DFT results

Ra₂NaAg₃Si₂S₈ in P2; PBEsol; density: 4.969 g/cm³; mean distance to the nearest neighbour: 2.387 Å; lattice constant a: 6.740 Å; lattice constant b: 8.128 Å; lattice constant c: 6.779 Å; β of the conventional cell: 90.08 °
SrMgAu₂Ge₂ in P-3m1; r2SCAN; calculated band gap: 0.00 eV
Pb5S2Se3 in Immm, (100) surface, 8.5 Å film; HSEsol; calculated smallest direct gap: 1.700 eV
SbTe in P-3m1; HSE06+D3(BJ); calculated gap between filled and empty levels: 0.038 eV
Hf₃C₂N in P-3m1; r2SCAN+SOC (remark: doubtful: it includes the strain energy of another functional's geometry); formation energy: -1.46 eV per atom
BaSrPt₂Te₂ in Imm2; HSE06; volume: 27.7 Å³ per atom
SnH₂F₂ in P2₁, Sn-site Ga (Ga_Sn), substituted fraction x = 1/6; DD-RSH-CAM (remark: doubtful); calculated widest gap near the Fermi level: 4.028 eV
(100) AgZn₂GaO₄ surface in I-42m, film thickness 12.0 Å; PBEsol; electron affinity: 6.32 eV
LaIr₂Ga₂ in I4/mmm, Ga-site Ge (Ge_Ga), substituted fraction x = 1/10; r2SCAN+SOC (remark: doubtful: it includes the strain energy of another functional's geometry); substitution energy: -0.28 eV
Al₃B₂P₄As in Cm; HISS+SOC (remark: doubtful); mean electron effective mass: 0.31 electron masses
(001) CaAg₄P₂ surface in P4₂/mnm, film thickness 6.1 Å; v2-sregTM; density of states within about 0.2 eV of the Fermi level: 0.189 states/eV per atom
PdAu₂Ag₅ in Pbam; r2SCAN; density of states within about 0.4 eV of the Fermi level: 0.277 states/eV per atom
VWGeSi3 in P4mm, (110) surface, 6.8 Å film; HSE06 (remark: doubtful: it includes the strain energy of another functional's geometry); surface energy: 2.36 J/m²
Pd5Au2Sb in C2/m; r2SCAN; density of states within about 0.4 eV of the Fermi level: 0.411 states/eV per atom
CaMg5P4 in P-3m1, (11-20) surface, 6.3 Å film; HSE06; calculated smallest direct gap: 1.678 eV
(010) La₃Au₄Sn₂ surface in C2/m, film thickness 7.0 Å; HSE06; work function: 3.66 eV